DFT results

## As₆B₅Ga (Cm, #8), V_As⁰ center (site 4 of 6), 36-atom cell, chemical potentials of the pure elements
PBE+D3(BJ) results
remark: doubtful: it includes the strain energy of another functional's geometry
defect formation energy: 5.20 eV